First-principles data

According to DFT (LDA), 2H-NbS2 in P63/mmc has an electronic density of states near the Fermi level (within about 0.2 eV) of 0.908 states/eV per atom.
According to BLYP, Y2AuPd3 in P4mm (+1.5% uniaxial strain along [100]) (remark: doubtful) has an electronic density of states near the Fermi level (within about 0.2 eV) of 0.404 states/eV per atom.
At the DFT-HSE06 level, trigonal W3TiHf2C2 in P3m1 ((0001) in-plane biaxial strain of +2.25%) shows an electronic density of states near the Fermi level (within about 0.2 eV) of 0.589 states/eV per atom.
According to DFT-HSE06, Nb2Mo2CN2 in Imm2 has an electronic density of states near the Fermi level (within about 0.2 eV) of 0.297 states/eV per atom.
According to DFT-PBEsol, CaHgAs in P63mc (on the lattice of CaAuAs) has an electronic density of states near the Fermi level (within about 0.2 eV) of 0.361 states/eV per atom.
At the rMS-RPBEl level, Pb3HgTe4 in P4/mmm (at 2 GPa) (remark: doubtful: the average over energy may be far from the value at the Fermi level itself, and can even change the other way) shows an electronic density of states near the Fermi level (within about 0.2 eV) of 0.357 states/eV per atom.
At the DFT-r2SCAN level, orthorhombic InZn5Sc2 in Amm2 shows an electronic density of states near the Fermi level (within about 0.2 eV) of 0.441 states/eV per atom.
According to MS1, orthorhombic VZr3 in Cmcm has an electronic density of states near the Fermi level (within about 0.2 eV) of 1.222 states/eV per atom.
At the DFT-HSE06 level, Zr2AgAuCd4 in Amm2 shows an electronic density of states near the Fermi level (within about 0.2 eV) of 0.445 states/eV per atom.
According to DFT-r2SCAN, orthorhombic Al3GaMn in Imma (non-spin-polarized) has an electronic density of states near the Fermi level (within about 0.2 eV) of 0.496 states/eV per atom and an energy relative to the FM-initialized state of 168.8 meV per Mn atom.
According to MS-PBEl, cubic InCuPdZr in F-43m has an electronic density of states near the Fermi level (within about 0.2 eV) of 0.386 states/eV per atom and an average electron speed at the Fermi level of 4.870 10⁵ m/s.
At the rMS-RPBEl level, tetragonal Zn2Ni4RhCoC2 in I4/mmm shows an electronic density of states near the Fermi level (within about 0.2 eV) of 0.669 states/eV per atom.